Simulation summary

hydroxylated (-111) surface of monoclinic ZrO2 with 4.5 bridging OH groups per nm², surface Zr atom (bonded to 6 O, and to Cl of the adsorbate; 1.7 Å below the adsorbate-free surface's top heavy atom; one of 2 alike) beside intact adsorbed Si2Cl6, coverage = 0.75/nm2 by r2SCAN ΔSCF on r2SCAN+rVV10 geometries (remark: its lab check passed, but had no case like this; partly dissociated, with a bond stretched by over 18%; a bond of the surface opens; less sure for a transition metal in a compound) => Zr 3d5/2 chemical shift referenced to the substrate's own Zr 3d5/2 line 0.18 eV, initial-state Zr 3d5/2 chemical shift referenced to the substrate signal 0.17 eV, final-state component of the Zr 3d5/2 CLS (referenced to the substrate line) 0.01 eV